Computed values

When Pnma HfSi(110) on P63/mmc MoTe2(0001) is calculated with r2SCAN+rVV10, the smallest cross-interface atomic separation is 2.88 angstrom and the dipole-induced potential shift at the interface is -0.40 eV. We ran r2SCAN+rVV10 on a film of C2/c Ta₂O₅(100) on P6̄m2 WC(112̄0) (remark: this method missed its lab check) and found that its film k-value (static, out-of-plane) is 28.1. We ran r2SCAN+rVV10 on a film of R3̄m Ba₃P₂O₈(0001) on Pnma LaFeO₃(110) and found that its W_sep is 1.04 J m⁻², its smallest cross-interface atomic separation is 2.49 angstrom and its dipole-induced potential shift at the interface is -1.24 eV. We ran r2SCAN+rVV10 with HSE06 band edges on P6̄m2 WC(101̄0) on top of P4̄m2 CdZnTe₂(001) [zincblende (100)] (remark: this method failed a lab check: a barrier's change between two metals on one substrate) and found that its ΦBn is 1.00 eV and its ΦBp is 0.53 eV.